OsLaNaH6 (P3m1, no. 156) by r2SCAN+rVV10 -> net spin moment 0.0 Bohr magnetons per atom
BaS2C2N2 (C2/m, no. 12) by DFT-r2SCAN -> formation energy -0.6 eV per atom
Mg5SrSb2As2 (P-3m1, no. 164) by r2SCAN+rVV10 -> DOS effective mass of electrons mde 1.59 m_0, electron effective mass in the lightest direction 0.27 m_0, maximum directional electron effective mass 1.97 m_0, splitting between the lowest and next conduction bands at the conduction band minimum 0.36 eV, hole DOS mass 2.32 m_0, hole effective mass in the lightest direction 0.83 m_0
SnRhLu (P-62m, no. 189) by r2SCAN+rVV10 -> net spin moment 0.0 Bohr magnetons per atom
TlLi5B4 (P-3m1, no. 164) by a learned potential, on a structure that the potential relaxed and DFT didn't -> volume after relaxation with a machine-learning interatomic potential instead of DFT 13.18 Å^3/atom, MLIP formation energy (MLIP-relaxed structure, no DFT relaxation) -0.050 eV per atom, ML-potential decomposition energy (negative if stable, structure relaxed by the potential and not by DFT) 203 meV atom⁻¹
MoO2 (Pbcn) by DFT-r2SCAN -> α_sol (flat surface) 62 %, visible light transmission (VLT) at 200 nm film thickness 0.0 %
Sm3SbO7 (Amm2, no. 38) by r2SCAN, harmonic -> min. optical phonon freq. at Γ (DFT-r2SCAN, neg. if imag.) 64 cm-1, r2SCAN maximum zone-center phonon frequency without the nonanalytic correction 789 cm-1, r2SCAN frequency of the softest cell-doubling mode (imaginary shown as negative) 29 cm-1, largest-magnitude imaginary frequency in the r2SCAN phonon spectrum (shown as negative, 0 if none) 0 cm-1, maximum phonon wavenumber at the r2SCAN level 789 cm-1, r2SCAN phonon frequency averaged over all modes 326 cm-1
ScCuSrS3 (Cmcm, no. 63) by DFT-r2SCAN -> formation energy -1.9 eV per atom
CuNa2P (Cmcm, no. 63) by r2SCAN+rVV10 -> crystallographic density Dx 3.05 g cm⁻³, energy relative to competing phases -39 meV atom⁻¹, cohesion energy 2.94 eV per atom
CsGeH3 (Cm, no. 8) by DFT-r2SCAN -> V/N 24 Å^3/atom
211 MAX phase SnLu2C by r2SCAN, for the best-conducting or the mean polarisation -> ħω at interband Im ε = 1 (best-conducting or mean polarization) 0.85 eV
CdZrAs2O8 (I-4m2, no. 119) by DFT-HSE06 -> formation energy -1.9 eV per atom
PdSiS (Pca2_1, no. 29) by DFT-HSE06 -> calculated band gap Eg 0.8 eV
SmNbO4 (C2/c) by r2SCAN, quasi-harmonic to first order -> r2SCAN-calculated average linear thermal expansivity at room temperature 11.7 ×10⁻⁶ K⁻¹, r²SCAN mean coefficient of linear thermal expansion (CLTE) between 300 and 1000 K 12.8 ×10⁻⁶ K⁻¹, thermodynamic Gruneisen parameter γth at room temperature from the r2SCAN meta-GGA 1.82, αV BT (300 K, r²SCAN) 4.45 MPa/K
NaAsSe2 (Pm) by DFT-r2SCAN -> r2SCAN high-frequency relative permittivity 11.09
BiSn2Te2 (R-3m) by DFT-r2SCAN -> α_sol (flat surface) 19 %, negative of the ratio of the real to the imaginary part of the permittivity at 300 nm 2.00, reflectance (300 nm) 72 %, visible light transmission (VLT) at 10 nm film thickness 20 %